## Sc3OsC4 (C2/m), r2SCAN structure, axes b < c < a
PBEsol + Boltzmann transport with a constant mean free path results
remark: the same calculation in r2SCAN missed its lab check; may not be converged; so anisotropic that a polycrystal's value can lie far from the mean
ordinary weak-field Hall coefficient at 295 K (negative if electron-like) (averaged over directions): -1.28 ×10⁻¹⁰ m³/C

## wurtzite-structure Al₀.₆₇Sc₀.₃₃N with 25% of its cation sites occupied by Ga, fully relaxed, single Al₂₀Sc₁₆Ga₁₂N₄₈ SQS
HSE results
remark: the same calculation in r2SCAN+rVV10 missed its lab check
optical permittivity perpendicular to c: 4.96
optical permittivity along c: 5.16